Computed values

According to r²SCAN molecular dynamics, one impact of a neutral 25 eV Ar atom on Si(111):H (one H per top Si atom) after exchange of 7.8 H per nm² for Cl (normal incidence, impact parameter 1.72 Å to Cl (2.1 Å above the top) and 1.72 Å to Si (at the top), slab at 0 K, depths below the host's highest atom, negative above it) (remark: one trajectory, not a mean) has a projectile KE after 1.2 fs of 25.02 eV, a projectile KE after 7.1 fs of 24.96 eV, a projectile KE after 13 fs of 24.38 eV, a projectile KE after 19.1 fs of 21.99 eV, a projectile KE after 24.3 fs of 18.63 eV and a projectile KE after 25.7 fs of 17.85 eV.